ZrBa<sub>2</sub>GeO<sub>6</sub> (Amm2, orthorhombic) | DFT (PBEsol) | ΔH<sub>f</sub> -2.82 eV atom⁻¹
La<sub>2</sub>KRbTe<sub>4</sub> (C2/m, monoclinic) | PET-OMat-S+D3(BJ) (machine-learned potential) | ΔH<sub>f</sub> -1.48 eV atom⁻¹
CdPbSSe (Pmm2, orthorhombic) | DFT-LDA (remark: doubtful: it includes the strain energy of another functional's geometry) | ΔH<sub>f</sub> -0.48 eV atom⁻¹
Th2Co17 (R-3m) | MACE-MPA-0 (machine-learned potential) | ΔH<sub>f</sub> -0.10 eV atom⁻¹